compound  symmetry  system  functional  remark  result
non-crystalline In–Ga–Zn oxide with [In]:[Ga]:[Zn] = 5:1:6  -  In atom (bonded to 5 O; 3.93 Å from the defect) at an O vacancy (charge +2; the missing O was bonded to 1 In, 1 Ga and 2 Zn; nearest metals Zn at 1.9 Å, Zn at 2.2 Å, Ga at 2.4 Å, In at 2.6 Å and Zn at 3.1 Å)  DFT (r2SCAN)  such values missed their lab check, which had only other elements; a learned potential made the glass  ¹¹⁵In C_Q -282 MHz; asymmetry η<sub>Q</sub> of the quadrupole coupling tensor 0.42
interstitial H in amorphous In-W-O with an In/W atomic ratio of 5/1  -  N = 165 atoms, sample 3  r²SCAN + transition-state theory  a learned potential made the glass; not checked against measurements  isotope ratio of diffusion coefficients D<sub>H</sub>/D<sub>D</sub> at T = 100 °C 2.2; isotope ratio of diffusion coefficients D<sub>H</sub>/D<sub>D</sub> at T = 200 °C 1.9; isotope ratio of diffusion coefficients D<sub>H</sub>/D<sub>D</sub> at T = 300 °C 1.8; isotope ratio of diffusion coefficients D<sub>H</sub>/D<sub>D</sub> at T = 400 °C 1.6
gaseous ScCl3(OMe2)  -  name: trichloro(dimethyl ether)scandium  binary-encounter-Bethe (BEB) theory on G0W0 levels//ωB97X-D3(BJ)  not checked against measurements  electron-impact total ionization cross section (TICS) at 100 eV 20.6 Å²; electron-impact total ionization cross section (TICS) at 200 eV 16.2 Å²; electron-impact total ionization cross section (TICS) at 500 eV 9.48 Å²; electron-impact total ionization cross section (TICS) at 1000 eV 5.73 Å²
monoclinic HfO<sub>2</sub>  P2<sub>1</sub>/c, #14  Zr<sub>Hf</sub>-O<sub>i</sub> complex, charge +1, spin 1/2, about C1 symmetry, nucleus: O with 1 O at 1.37 Å, 1 Zr at 2.18 Å and 2 Hf at 2.58 to 2.78 Å, part of the defect and with the most spin  hybrid DFT (HSE06)  this charge is never the stable one; the sign means little, as η is near 1  oxygen-17 quadrupole coupling constant (QCC) 14.6 MHz; asymmetry of the EFG tensor 0.96
Al1 N1  -  S<sub>N</sub>-Ti<sub>Al</sub> complex, lowest formation energy configuration for each q  DFT (r2SCAN)  not checked against measurements  relaxation volume ΔV<sub>rel</sub> of the +1 charge state, Fermi energy at the valence band edge 16.0 Å3; relaxation volume at charge +1, Fermi level at the bottom of the conduction band 22.8 Å3; rate of change of the formation energy with equibiaxial tensile strain in (001), charge +1, Fermi level at the top of the valence band -290 meV/%; dE_f/dε for uniaxial stress ∥ [100] (ε > 0 in tension, q = +1, E<sub>F</sub> = E<sub>VBM</sub>, min. over orientations) -106 meV/%; strain coefficient of the formation energy (tension positive) for uniaxial loading along [100] with free lateral relaxation, most positive over orientations, charge +1, Fermi level at E<sub>V</sub> -97 meV/%
bare In0.5Ga0.5As(110)  -  surface Ga atom (bonded to 3 As, and to Cl of the adsorbate; 0.7 Å below the adsorbate-free surface's top heavy atom) beside intact adsorbed Cl2, coverage 0.69 per nm²  r²SCAN on r²SCAN+rVV10 geometries  the alloy is an ordered stand-in; at best metastable, as a reacted form is lower  ground-state Bader charge of Ga 0.78 e; Bader charge of Ga with the core hole (hole charge included) 0.71 e
amorphous In-Zn oxide (In:Zn = 1:2)  -  O atom (bonded to 2 In and 2 Zn; 3.55 Å from the defect) at an O vacancy holding two H (charge +2; as one H on metal and a hydroxyl; the missing O was bonded to 1 In and 3 Zn; nearest metals Zn at 1.7 Å, In at 1.9 Å, Zn at 2.2 Å, Zn at 2.7 Å and In at 3.3 Å)  DFT (r2SCAN)  such values missed their lab check; a learned potential made the glass  C_Q(¹⁷O) 3.05 MHz; asymmetry η<sub>Q</sub> of the quadrupole coupling tensor 0.49
Si–Si bond scission by aqueous HF<sub>2</sub>⁻ in Si(SiH<sub>3</sub>)(SnH<sub>3</sub>)(OH)-SiH<sub>3</sub> (SiGeSn cluster model)  -  1 M etchant, 3 more waters treated explicitly, associative channel  LC-ωPBE-D3(BJ)/SMD//B3LYP-D4  this method missed its lab check; the change with temperature is unreliable  per-bond log10 TST rate (rate in s⁻¹) for 1 M etchant at T = 80 °C -2.3
hexagonal B2 Zr1  P6/mmm, #191  C<sub>i</sub> diffusion, on the way C takes a site of B and pushes that atom out, at the highest saddle for diffusion within the (001) plane, C next to 2 B, host B displaced off the lattice sites  DFT (r2SCAN)  -  shortest carbon-boron distance 1.38 Å; C offset from the closest perfect-lattice B position (a vacancy) 0.65 Å; jump length of C 0.85 Å
Si(100)-2×1 surface saturated with H–Si–Si–OH dimers, all oriented the same way within a row  -  N atom (in a molecule with no bond to the surface; bonded to 3 C; one of 2 alike) of intact adsorbed 1,3-dimethylimidazol-2-ylidene, adsorption density 0.85 nm⁻²  r²SCAN ΔSCF on r²SCAN+rVV10 geometries  the surface is metastable, as it has a lower form; at best metastable, as a reacted form is lower; less sure, as electrons probably drifted into a level that the hole pulls down  N 1s core-level binding energy (CLBE, from the surface's pre-adsorption vacuum level, aligned to one measured peak) 406.03 eV
Ir(C2H4)2Cp adsorbed on Ir(211) precovered with 5.5 H per nm²  -  1.82 nm² cell  rev-vdW-DF2  this method missed its lab check on clean surfaces  formation energy (against Ir(C2H4)2Cp(g)) -3.09 eV; ΔE<sub>ads</sub> relative to the clean surface (positive = weaker adsorption) 1.83 eV
a-La<sub>2</sub>O<sub>3</sub>/a-SiO<sub>2</sub> interface with a nearby oxygen vacancy  -  2.4 Å from interface 1 in a-La<sub>2</sub>O<sub>3</sub>, coordinated by 3 La  hybrid DFT (HSE06)  one site in one model; this method missed its lab check  effective correlation energy U for defect charge q = 0 0.45 eV
amorphous Ga2O3  -  O atom (bonded to 3 Ga; 3.60 Å from the defect) at an O vacancy (charge +2; the missing O was bonded to 3 Ga; nearest metals Ga at 2.1 Å, Ga at 2.1 Å, Ga at 2.2 Å, Ga at 3.1 Å and Ga at 3.1 Å)  DFT (r2SCAN)  such values missed their lab check; a learned potential made the glass  C_Q(¹⁷O) 3.87 MHz; asymmetry η<sub>Q</sub> of the quadrupole coupling tensor 0.62
bilayer of boron phosphide on MoSSe (S-Mo-Se from the bottom) in AbA Bc stacking  -  sites labeled bottom to top, uppercase for anions and lowercase for cations, strained to the same lattice parameter  HSE06-D3(BJ) on r²SCAN+rVV10 geometries  not checked against measurements  ΔV (top vacuum − bottom vacuum) 910.6 mV
α-quartz SiO<sub>2</sub>(10-10) with 7.6 vicinal silanols per nm²  -  B atom (bonded to 3 Cl, and to O of the surface) of intact adsorbed BCl3, adsorption density 0.76 nm⁻²  r²SCAN+rVV10  -  minimum B–Cl bond length 1.82 Å; max. B-Cl bond distance 1.85 Å; bond length between adsorbate B and surface O 1.54 Å; height relative to the topmost heavy atom of the surface before adsorption 1.4 Å
polar orthorhombic (Pca21) Hf0.5Zr0.5O2 with Ba on 3.12% of the cation sites and W on 3.12% of the cation sites  -  stress-free, one quasi-random Hf15Zr15BaWO64 cell  DFT (PBEsol)  not checked against measurements  mean optical dielectric constant 5.40
an extra Y atom in amorphous Ru46W28N26  -  relaxed from the largest voids, mean over sites  RPBE on r²SCAN geometries  the same calculation in r2SCAN missed its lab check; a learned potential made the glass; the glass settled further at some sites; an estimate, as the glass settled further at some sites; single hops understate the barrier to diffusion  insertion energy at the transition state of the easiest hop, with respect to bulk Y -0.12 eV
aqueous Sc-N scission with OH⁻ as the etching species (Sc(OH)F(H<sub>2</sub>O)-NHSc(OH)<sub>2</sub>(H<sub>2</sub>O) cluster for ScN)  -  with 3 extra water molecules treated explicitly, 1 mol L⁻¹ etchant, via hydrolysis  r²SCAN-D4/SMD//B3LYP-D4  this method missed its lab check; the metal has fewer neighbors than in many solids, so may react far more easily than its film; the metal may hold too few waters; ωB97M-V's barriers on metals are below measured ones; forms with a further bridge, which can be much lower, were left out  activation free energy at 25 °C (largest rise from the reactants or any earlier minimum) 42.6 kJ mol⁻¹; per-bond log10 TST rate (rate in s⁻¹) for 1 M etchant at T = 25 °C 5.3
the aqueous cleavage of the Sn-O bond of Sn(OH)F2-OSn(OH)3 (a cluster model of SnO2) by H2O2 (keeping its O-O bond)  -  3 further explicit waters, etchant at 1 mol/L, a path on which the metal first binds the new group  LC-ωPBE-D3(BJ)/SMD//B3LYP-D4  this method missed its lab check; includes the metal's uptake of water; the metal may hold too few waters; forms with a further bridge, which can be much lower, were left out  free energy of the pre-reaction complex with respect to the isolated reactants at 25 °C -118.1 kJ mol⁻¹; free energy of the Sn–O bond-forming transition state TS1 relative to the isolated reactants at 25 °C -88.2 kJ mol⁻¹; Gibbs free energy change from the separated reactants to the bond-intact intermediate bearing a new non-water ligand on the metal center at 25 °C -129.1 kJ mol⁻¹; G(product complex) − G(separated reactants) at 25 °C -95.5 kJ mol⁻¹
Ge  -  Ga<sub>Ge</sub>-N<sub>Ge</sub> complex, at the measured lattice, charge 0, atom: N with 3 Ge at 2.08 to 2.09 Å and 1 Ga at 2.18 Å, part of the defect  r²SCAN ΔSCF  such values missed their lab check; one k-point can split like atoms by about 0.3 eV; less sure, as charge may have moved towards the hole  N 1s core-level binding energy shift relative to substitutional N on the Ge site in charge state -1 1.27 eV; final-state component of the N 1s CLS (vs. N_Ge with q = -1) -0.26 eV
amorphous CaMgSi2O6  -  reaction Si-O + HF → Si-F + H-O of one molecule with one Si-O bond, at one 1.6 Å bond picked for a low transition state, with the attacked Si bonded to 4 O, and the leaving O to 1 Si and 2 Ca at angles of 94° and 134° to the bond  transition-state theory on r²SCAN+rVV10  not checked against measurements; a learned potential made the glass; other bonds change too; the search is unsure in glasses with a metal; includes the molecule's move from another atom, where it may react more easily; rough, as the saddle's unstable mode wasn't resolved; the attacked bond doesn't fully break; no tunnelling or back reaction  decadic logarithm of the rate coefficient in s⁻¹ for a molecule in the site neighbouring the bond at 400 °C 8.1; decadic logarithm of the rate coefficient in s⁻¹ for a molecule in the site neighbouring the bond at 900 °C 10.1
dangling orbital on arsenic coordinated by two Ga and one Al in the vicinity of the interface that Al<sub>2</sub>O<sub>3</sub> forms with the As-terminated (001) surface of GaAs  -  1.0 Å into the GaAs from interface 2, the lower As-terminated (001) face of GaAs against Al2O3, total charge 0, reaction: As-H + H′2 → As-H′ + HH′  hybrid DFT (HSE06)  one path at one site in one model; not checked against measurements  reaction energy, ΔE -0.19 eV
La-decorated O vacancy (2 La for 2 adjacent Hf) near the interface of m-HfO<sub>2</sub>(001) on a-SiO<sub>2</sub>  -  distance to interface 1 = 0.2 Å, in m-HfO<sub>2</sub>  TASK  one site in one model; one charge is only metastable; the defect moves or rebonds away from this site; the same calculation in HSE06 missed its lab check  (0/-1) charge transition level above the VBM of monoclinic HfO<sub>2</sub> 5.82 eV
TS1 structure for attack of HCl on Hf(OH)F<sub>2</sub>-OHf(OH)<sub>3</sub> (a molecular model of HfO<sub>2</sub>) leading to Hf–O cleavage in water  -  3 further explicit waters, etchant at 1 mol/L, its parts already together, a path on which the metal first binds the new group; at this point: Hf-Cl forms  ωB97M-V/SMD//B3LYP-D4  -  Hf–O(leaving group) Wiberg bond index 0.55; IAO charge on the central Hf atom 1.88 e; q<sub>IAO</sub>(leaving O) -0.81 e; Wiberg bond order (WBO) of the forming hafnium–chlorine bond 0.14
a-SiO<sub>2</sub> between two TiN(001) contacts (1.7 extra O/nm²)  -  added O atom (bonded to 6 Ti at 2.15 to 2.27 Å; 4.2 Å into the electrode from the electrode's outer plane) at O on N's site (4.2 Å into the electrode from the electrode's outer plane) in a stack  LAK ΔSCF on r²SCAN geometries  atoms' shifts narrowly missed their lab check; one small model of the interface; the shift's zero is unsure by a few tenths of an eV; includes this model's interface dipole  O 1s binding energy shift with respect to the average in defect-free amorphous SiO<sub>2</sub> at 3–5.5 Å from the metal -1.31 eV
polar Pca2_1 Hf<sub>0.5</sub>Zr<sub>0.5</sub>O<sub>2</sub>(001) slab between the Ti faces of two TiN(111) electrodes shorted together  -  8 cation planes thick, ordered alloy, rock-salt TiN strained to fit the film, single domain, polarization counted from cubic fluorite, with Ge in place of all the outermost cations at its top interface  RPBE on r²SCAN+rVV10 geometries  not checked against measurements; an interface reacted; such voltages were far off in lab checks, mostly with the wrong sign  built-in bias from the top-minus-bottom electron barrier difference at zero electric displacement 1.42 V
perovskite BaTiO3 with 1 Ta for Ti and 1 N for O in 8 formula units  -  lowest arrangement found, stress-free, space group Cm, pseudocubic axes a ≤ b ≤ c, single domain at 0 K and fixed strain  DFT (PBEsol)  the same calculation in r2SCAN+rVV10 missed its lab check; seems to include a switch that may be irreversible; the cell is polar, so this may be a frozen ferroelectric's response  relative permittivity ε<sub>r</sub> in the b direction from the D–E chord between ±1 MV/cm 242; b-axis induced polarization at E = 1 MV/cm (stiffer bias polarity) 4.62 μC/cm²; stored energy density U under an electric field of 1 MV/cm in the less polarizable sense along b 2.19 J/cm³; b-axis polarization induced by a 1 MV/cm field of the softer polarity 38.11 μC/cm²; stored energy density at 1 MV/cm along the b axis for the softer field polarity 4.34 J/cm³
the reaction Ni(tmeda)Cl2* + H* → Ni(tmeda)Cl* + HCl* on Ni/Si-terminated NiSi(111) precovered with 2.6 H per nm²  -  1.54 nm² cell, tmeda: tetramethylethylenediamine  rev-vdW-DF2  -  breaking Ni-Cl bond distance at the TS 2.86 Å; d(Cl–H) at the transition state for the incipient bond 1.49 Å; ν<sub>imag</sub> of the transition state (magnitude, slab frozen) 206 1/cm; Q<sub>ads</sub>^TS (Bader, net) -0.18 e; ZPE(TS) − ZPE(reactant state) -0.11 eV
clean TiN(100)  -  one impact of a neutral 15 eV Ar atom, 0° off normal, aimed 0.1 Å from the center of the most open top-layer hollow, initial line of flight 1.40 and 1.58 Å from two top N atoms, T<sub>sub</sub> = 0 K, depth w.r.t. the uppermost host atom (+ below, − above)  r²SCAN molecular dynamics  one trajectory, not a mean  shortest projectile–atom distance in the 1.3 fs snapshot 4.09 Å; shortest projectile–atom distance in the 8.9 fs snapshot 3.48 Å; shortest projectile–atom distance in the 16.6 fs snapshot 2.90 Å; shortest projectile–atom distance in the 24.4 fs snapshot 2.39 Å; shortest projectile–atom distance in the 33.4 fs snapshot 2.07 Å; shortest projectile–atom distance in the 38.3 fs snapshot 1.95 Å
reduced-density amorphous InGaZnO<sub>4</sub> (ρ = 5.24 g cm⁻³)  -  O atom (neighbours Ga at 1.84 Å (which has 3 O), Zn at 1.99 Å (4 O), In at 2.04 Å (4 O); 3.5 Å from the defect) at an O vacancy holding one H (charge 0; as H on metal; the missing O was bonded to 2 In, 1 Ga and 1 Zn; nearest metals Zn at 1.7 Å, Ga at 1.9 Å, In at 2.3 Å, In at 2.6 Å and In at 3.9 Å)  DFT (r2SCAN)  a learned potential made the glass; this form is never the stable one in HSE06  s contribution to the local spin moment in the PAW sphere 0.008 electrons; p component of the local spin magnetization in the PAW sphere 0.059 electrons
As1 Ga1  -  Sn<sub>Ga</sub>-V<sub>As</sub> complex, charge +1, spin 1/2, about Cs symmetry, nucleus: As with 4 Ga at 2.44 to 2.48 Å, 2.48 Å from the atom with the most spin, mean of 2 alike  PBEsol on HSE06 geometries  this charge is never the stable one; the sign means little, as η is near 1  arsenic-75 quadrupolar coupling constant C<sub>Q</sub> 20.7 MHz
BHI₂(ads) on Mo(111)  -  -  RPBE//rev-vdW-DF2  the same calculation in rev-vdW-DF2 missed its lab check; some starts fell apart, so it may be short-lived  adsorption energy E<sub>ads</sub> (negative = bound) -0.27 eV; formation energy relative to HI(g), BH<sub>3</sub>(g) and H<sub>2</sub>(g) -1.42 eV